Computed values

Within transition-state theory on optB88-vdW//r2SCAN+rVV10 (no better than guessing on published processes), the initial uptake of bis(tert-butylimido)bis(dimethylamido)molybdenum after the inhibitor pyridine (100 Pa; a layer with a one-molecule gap in each cell wherever it stays) on bare Mo(110) versus amorphous Si₃N₄ with 4.3 NH₂ and 4.3 NH per nm² (10 Pa precursor partial pressure) (remark: r2SCAN+rVV10 missed its lab check on sticking probabilities; first steps on ideal surfaces, not a film's selectivity; one patch of a glass that a learned potential made; the limits are for a further step that takes 1 s or no time; the slab has a lower form; this approach missed its lab check on selectivity; uptake on Mo(110) is rough) is found to have a minimum log10 ratio of the uptake rate on Mo(110) to that on Si₃N₄ at 150 °C of -21.8, a minimum log10 ratio of the uptake rate on Mo(110) to that on Si₃N₄ at 250 °C of -17.9, a minimum log10 ratio of the uptake rate on Mo(110) to that on Si₃N₄ at 350 °C of -16.4, an upper bound on log10 of the uptake-rate ratio, Mo(110) to Si₃N₄, at 150 °C of -20.6, an upper bound on log10 of the uptake-rate ratio, Mo(110) to Si₃N₄, at 250 °C of -16.8 and an upper bound on log10 of the uptake-rate ratio, Mo(110) to Si₃N₄, at 350 °C of -14.2.